Calculated properties

[HISS] La3 Ru1 (space group Pnma, orthorhombic), point defect Zr_La (site 1 of 2), 4.17% Zr: density of states within about 0.4 eV of the Fermi level = 0.815 states/eV per atom
[SCAN+rVV10] L12-ordered Au3Cu, point defect Ge_Cu, 1 in 8: density of states within about 0.4 eV of the Fermi level = 0.317 states/eV per atom
[r²SCAN] Sc4Hf3ZrIr4Co4 (space group P-43m) (remark: doubtful: a missing or small moment may come from starting with too little spin, or none): density of states within about 0.4 eV of the Fermi level = 0.723 states/eV per atom
[GAM] WGe2 (space group I4/mmm), Ni substituting for Ge, 25% Ni: density of states within about 0.4 eV of the Fermi level = 0.846 states/eV per atom
[r²SCAN] Hf2Cr3Si (space group P63/mmc), Zr substituting for Hf, 1 in 12: density of states within about 0.4 eV of the Fermi level = 0.875 states/eV per atom
[HSE] B1 Se4 Y5 (space group I4/m, tetragonal), neutral point defect V_B, 40-atom cell: density of states within about 0.4 eV of the Fermi level = 0.299 states/eV per atom
[DFT-LDA] ordered W0.5Mo0.5Si (space group P4mm, tetragonal): density of states within about 0.4 eV of the Fermi level = 0.334 states/eV per atom
[r²SCAN] Al6 Sc1 Ti1 (space group P4/mmm, tetragonal), point defect Cd_Al (next to 8 Al, 2 Sc and 2 Ti), 1 in 24: density of states within about 0.4 eV of the Fermi level = 0.368 states/eV per atom
[DFT-LDA] Hf3AlC2 MAX phase, neutral point defect V_Hf (6-fold site), 36-atom cell: density of states within about 0.4 eV of the Fermi level = 0.310 states/eV per atom
[MS-B86bl] Pt3 Rh1 Si4 Zr2 (space group P-4m2, tetragonal), neutral point defect V_Si (site 3 of 3), 40-atom cell: density of states within about 0.4 eV of the Fermi level = 0.330 states/eV per atom
[GGA-PBEsol] As1 Cu3 S4 (space group Pmn2_1, orthorhombic), point defect I_S (site 2 of 3), 1 in 16: density of states within about 0.4 eV of the Fermi level = 0.401 states/eV per atom
[r²SCAN] ordered NbW0.5Mo0.5 (space group P4/mmm, tetragonal), neutral point defect V_Nb, 32-atom cell: density of states within about 0.4 eV of the Fermi level = 0.726 states/eV per atom
[WC] bcc Cr: density of states within about 0.4 eV of the Fermi level = 0.769 states/eV per atom
[HSE06+D3(BJ)] Cu2 O4 S2 Sb2 Y1 (space group I4/mmm, tetragonal): density of states within about 0.4 eV of the Fermi level = 0.196 states/eV per atom
[HSEsol] Ga3 Hf3 Sb3 Zr7 (space group P-62m, hexagonal), neutral point defect Zr_Hf, 32-atom cell: density of states within about 0.4 eV of the Fermi level = 0.433 states/eV per atom
[r²SCAN] TaRuCoZn (space group F-43m), neutral Ru vacancy, 32-atom cell: density of states within about 0.4 eV of the Fermi level = 0.315 states/eV per atom
[DFT-LDA] Ni1 Sn2 (space group Pnma, orthorhombic): density of states within about 0.4 eV of the Fermi level = 0.495 states/eV per atom
[GGA-PBEsol] Ga4 La3 Pd1 Pt3 (space group Imm2, orthorhombic): density of states within about 0.4 eV of the Fermi level = 0.704 states/eV per atom, shear modulus (Hill average) = 24.78 GPa, Young's modulus (Hill average) = 68.76 GPa, highest zone-centre vibration of the computed cell = 224.4 cm⁻¹, energy of mixing from La3Pd4Ga4 and La3Pt4Ga4 in the Immm structure = -16.34 meV/atom, Poisson's ratio (Hill average) = 0.388
[rev-vdW-DF2] Pt2 S1 Se5 Ti1 (space group P3m1, trigonal), point defect I_S, 1 in 4: density of states within about 0.4 eV of the Fermi level = 0.385 states/eV per atom
[r²SCAN] In3 Mg2 Mn1 S8 (space group R-3m, rhombohedral), point defect Ag_Mg, 1 in 4: density of states within about 0.4 eV of the Fermi level = 0.139 states/eV per atom, spin polarisation near the Fermi level = 75.59 %, net spin moment of the cell = 7 μB, largest spin moment on one atom = 3.902 μB
[GGA-PBEsol] Y3AlN (space group Cmcm): density of states within about 0.4 eV of the Fermi level = 0.722 states/eV per atom
[GGA-PBEsol] Ag1 Ga3 Pd1 Rh1 Y3 (space group P-6, hexagonal): density of states within about 0.4 eV of the Fermi level = 0.700 states/eV per atom, highest zone-centre vibration of the computed cell = 186.5 cm⁻¹, energy of mixing from Y3RhPd2Ga3 and Y3RhAg2Ga3 in the P-62m structure = -2.009 meV/atom
[GGA-PBEsol] Al6 Ta1 V1 (space group P4/mmm, tetragonal), point defect Ge_Al (next to 8 Al and 4 V), 8.33% Ge: density of states within about 0.4 eV of the Fermi level = 0.365 states/eV per atom
[HSE] C1 N1 Ta2 (space group Cmc2_1, orthorhombic), point defect S_N, 1 in 8: density of states within about 0.4 eV of the Fermi level = 0.413 states/eV per atom